First-principles data

AgCuO2 [C2/m] by r2SCAN (remark: the crystal is unstable) => energy cost of O$_{2}$ loss 0.78 eV per molecule